First-principles data

PBEsol on HSE06 geometries predicts that Ge on Al's site next to S on N's site in wurtzite AlN in P63mc (charge +1, spin 1/2, about Cs symmetry, nucleus: Al with 4 N at 1.89 to 1.90 Å, 3.33 Å from the atom with the most spin) (remark: this charge is never the stable one; the isotropic part lacks core polarization) has an isotropic component of the aluminum-27 hyperfine interaction of 38.0 MHz and a ²⁷Al anisotropic hyperfine constant b (A∥ = a + 2b) of 2.39 MHz.